Computed values

DFT-r2SCAN predicts that an O atom (of a hydroxyl; neighbours In at 2.16 Å (which has 5 O), In at 2.22 Å (5 O), Zn at 2.33 Å (5 O); H at 0.981 Å; 0.98 Å from the defect) at two interstitial H from a split H2 (charge 0; as one H on metal and a hydroxyl; the metals nearest to either H are Zn at 1.6 Å, In at 2.7 Å, In at 2.8 Å, Zn at 2.8 Å and In at 3.1 Å) in amorphous In-Ga-Zn oxide (In:Ga:Zn = 2:1:2) (remark: not checked against measurements; a learned potential made the glass; with the core hole its sign may differ) has an initial-state O 1s core-level binding energy shift relative to the O average in the defect-free film of 0.79 eV and an O 1s binding energy shift in the initial-state approximation, relative to the same atom without the defect of 1.26 eV.
DFT-r2SCAN predicts that an O atom (bonded to 3 In and 1 Zn; 2.70 Å from the defect) at an O vacancy holding two H (charge +2; as one H on metal and a hydroxyl; the missing O was bonded to 3 In; nearest metals In at 2.0 Å, In at 2.3 Å, In at 2.7 Å, Zn at 2.8 Å and In at 3.5 Å) in amorphous In-Zn-O with In:Zn = 5:1 (remark: not checked against measurements; a learned potential made the glass; without the cell's charged background, about 0.2 eV higher per unit of positive charge; with the core hole its sign may differ) has an initial-state O 1s core-level binding energy shift relative to the O average in the defect-free film of 0.45 eV and an O 1s binding energy shift in the initial-state approximation, relative to the same atom without the defect of 0.42 eV.
DFT-r2SCAN predicts that an O atom (bonded to 2 In and 1 Ga; 3.71 Å from the defect) at an O vacancy (charge 0; the missing O was bonded to 2 In and 1 Ga; nearest metals In at 1.9 Å, In at 2.1 Å, Ga at 2.2 Å, In at 3.6 Å and In at 3.6 Å) in amorphous In-Ga-O with In:Ga = 2:1 (remark: not checked against measurements; a learned potential made the glass; it may ionize in a larger cell; with the core hole its sign may differ) has an initial-state O 1s core-level binding energy shift relative to the O average in the defect-free film of -0.06 eV and an O 1s binding energy shift in the initial-state approximation, relative to the same atom without the defect of 0.01 eV.
DFT-r2SCAN gives an O atom (bonded to 1 Ga and 2 Zn; 2.80 Å from the defect) at an O vacancy (charge 0; the missing O was bonded to 2 Ga and 1 Zn; nearest metals Ga at 1.5 Å, Ga at 1.6 Å, Zn at 3.3 Å, Ga at 3.3 Å and Ga at 3.5 Å) in amorphous Ga-Zn oxide (Ga:Zn = 2:1) (remark: not checked against measurements; a learned potential made the glass; with the core hole its sign may differ) an initial-state O 1s core-level binding energy shift relative to the O average in the defect-free film of -0.84 eV and an O 1s binding energy shift in the initial-state approximation, relative to the same atom without the defect of -0.05 eV.
DFT-r2SCAN gives an O atom (bonded to 2 In and 2 Zn; 3.63 Å from the defect) at an O vacancy holding one H (charge +1; as H on metal; the missing O was bonded to 1 In and 2 Zn; nearest metals Zn at 1.8 Å, In at 2.1 Å, Zn at 2.4 Å, Zn at 3.4 Å and Zn at 3.5 Å) in amorphous In-Zn oxide (In:Zn = 1:1) (remark: not checked against measurements; a learned potential made the glass; the structure isn't a minimum in HSE06; without the cell's charged background, about 0.2 eV higher per unit of positive charge; with the core hole its sign may differ) an initial-state O 1s core-level binding energy shift relative to the O average in the defect-free film of 0.60 eV and an O 1s binding energy shift in the initial-state approximation, relative to the same atom without the defect of 0.21 eV.
DFT-r2SCAN gives an O atom (bonded to 2 In, 1 Ga and 1 Zn; 3.85 Å from the defect) at interstitial H (charge -1; as a hydroxyl; nearest metals Ga at 2.5 Å, Ga at 2.5 Å, Ga at 2.8 Å, In at 2.8 Å and In at 3.0 Å) in amorphous In-Ga-Zn-O (In:Ga:Zn = 1:2:1) (remark: not checked against measurements; a learned potential made the glass; it may ionize in a larger cell; metals trap two of the electrons, and in HSE06 such forms are almost never as stable as charge +1; includes a lasting rearrangement of the glass; without the cell's charged background, about 0.2 eV higher per unit of positive charge; with the core hole its sign may differ) an initial-state O 1s core-level binding energy shift relative to the O average in the defect-free film of 0.17 eV and an O 1s binding energy shift in the initial-state approximation, relative to the same atom without the defect of 0.06 eV.
DFT-r2SCAN gives an O atom (bonded to 2 In and 2 Zn; 3.25 Å from the defect) at an O vacancy (charge +2; the missing O was bonded to 1 In and 3 Zn; nearest metals Zn at 2.2 Å, Zn at 2.4 Å, Zn at 2.4 Å, In at 2.6 Å and Zn at 3.1 Å) in amorphous In-Zn-O with In:Zn = 1:3 (remark: not checked against measurements; a learned potential made the glass; without the cell's charged background, about 0.2 eV higher per unit of positive charge; with the core hole its sign may differ) an initial-state O 1s core-level binding energy shift relative to the O average in the defect-free film of 0.32 eV and an O 1s binding energy shift in the initial-state approximation, relative to the same atom without the defect of 0.38 eV.
DFT-r2SCAN gives interstitial H (charge -1) in amorphous In-Ga-Zn-O (In:Ga:Zn = 3:1:2) (remark: not checked against measurements; a learned potential made the glass; without the cell's charged background, about 0.2 eV higher per unit of positive charge; with the core hole its sign may differ; some sites aren't minima in HSE06; some sites include a lasting rearrangement of the glass; most sites probably have a lower form) an initial-state ΔE_B(O 1s) (mean for the defect's O neighbors within 4 Å, referenced to the same atoms in the defect-free cell, averaged over 28 sites) of -0.10 eV, an initial-state chemical shift of the O 1s binding energy (average for neighbouring O atoms up to 4 Å from the defect, relative to their own defect-free values, lower end of the range over 28 sites) of -0.26 eV and a maximum over 28 defect sites of the mean initial-state O 1s core-level binding-energy shift of O atoms within 4 Å of the defect, relative to the same atoms without the defect of 0.01 eV.